DFT results

Task: estimate the r²SCAN result for Sr$_{2}$CoPdIn$_{4}$ (Amm2).
Answer: number of 3d electrons per cobalt atom in filled states 7.8, occupied Co 3d band center relative to the Fermi level -2.05 eV, number of 4d electrons per palladium atom in filled states 9.4, occupied Pd 4d band center relative to the Fermi level -3.16 eV, number of 5s electrons per indium atom in filled states 1.3 and occupied In 5s band center relative to the Fermi level -5.51 eV

Task: estimate the r²SCAN result for GeSi (Pmma).
Answer: average net Bader charge per Ge atom -0.18 e and average net Bader charge per Si atom 0.18 e